ScBr2I (C2/m, monoclinic), biaxially strained by +1.2% in the (001) plane by DFT (LDA) (remark: doubtful) -> m_e* 1.44 m0
Na3SbO4 (I-43m, cubic) by PBEsol+D3(BJ) -> m_e* 0.38 m0
CP2OSe2 (P212121, orthorhombic) by rev-vdW-DF2 -> m_e* 1.59 m0
Mg4HgSe2Te3 (R3m, rhombohedral), -0.8% [11-20] uniaxial strain by DFT-HSE06 -> m_e* 0.16 m0
C6H12Se2 (P-1, triclinic), at a pressure of 1.5 GPa by rVV10 -> m_e* 2.25 m0
Na2AlGaS4 (C2) by TASK -> m_e* 0.85 m0
Bi2Sb2STe5 (R3m, rhombohedral) by DFT (LDA) -> m_e* 0.19 m0
ordered MgS0.25Se0.75 (Amm2, orthorhombic), biaxially strained by +3.6% in the (001) plane by GLLB-SC -> m_e* 0.25 m0
magnesium ruthenium hydride Mg2RuH6 (Fm-3m, cubic), at a pressure of 6 GPa by DFT (LDA) -> m_e* 0.67 m0
zinc-blende AlSb by DFT-PBEsol -> m_e* 0.32 m0 [experimental value: electron mass 0.3 m_e (optical)]
corundum-type Mg4Ta2O9 (P-3c1), +2% biaxial strain in the (11-20) plane by DFT-r2SCAN -> m_e* 1.44 m0
cadmium zinc tin selenide CdZnSnSe4 (I-4, tetragonal) by DFT-HSE06 -> m_e* 0.16 m0
indium gallium aluminum arsenide InGa5Al2As8 (C2, monoclinic), at a pressure of 3 GPa by GLLB-SC -> m_e* 0.09 m0
Mg3Cd2ZnS6 (P-4m2) by DFT (LDA) -> m_e* 0.20 m0
C3F3BrN2S3 (P21/m, monoclinic), at the lattice parameters of C3H3BrN2S3 by r2SCAN+D3(BJ) -> m_e* 2.80 m0
sodium indium gallium selenide Na2InGaSe4 (Amm2, orthorhombic) by WC -> m_e* 0.16 m0